Calculated properties

Task: estimate the result of a mean-field microkinetic model on rev-vdW-DF2 (worse than guessing on published processes) for Ru thermal ALD on Ru(10-11) with Ru(DMBD)(CO)3 as the precursor and N2H4 as the co-reactant (doses: 10 Pa for 2 s then 100 Pa for 10 s, with 5 s purges, dmbd: 2,3-dimethylbutadiene) (remark: this model missed its lab check; the precursor already loosens a ligand as it lands; the model has no sink for the precursor's carbon, so any that stays limits growth; self-limited growth).
Answer: net Ru growth per cycle (400 °C) 2.1 atoms/nm²